DFT results

* ThGd (space group #221): r2SCAN (remark: not the ground state; without LO-TO splitting) top optical phonon 86 cm⁻¹
* rutile titanium dioxide (space group #136): PBE hole mass (harmonic mean over directions) 2.865 m_e [observed: TiO2 (anatase, I41/amd): hole mass 0.8 m_e]
* WMoTe4 (space group #187): rev-vdW-DF2 shear modulus (Hill average) 31.98 GPa, Young's modulus (Hill average) 75.81 GPa, elastic constant C11 129.6 GPa, elastic constant C12 28.66 GPa, elastic constant C13 11.82 GPa
* Nb4VN5 (space group #187), under biaxial strain of +2% in the (0001) plane: revTPSS density of states within about 0.2 eV of the Fermi level 0.143 states/eV per atom
* tungsten(VI) oxide (space group #1), (001) biaxial strain, ε_∥ = -2.25%, ε_⊥ = 0: PBE mean distance to the nearest neighbour 1.825 Å, shortest distance from W to its first shell of neighbours 1.719 Å, longest distance from W to its first shell of neighbours 2.020 Å
* rocksalt lead telluride (space group #225), uniaxial strain ε = +1.2% along [001]: GFN1-xTB (tight binding) energy relative to the unstrained cell 4.187 meV/atom, uniaxial stress, positive in tension 3.604 GPa
* WZrS4, 2D sheet: PBE work function 6.06 eV
* molybdenum disulphide, 2D sheet, isotropic in-plane strain of +0.8%: PBE electron affinity 4.33 eV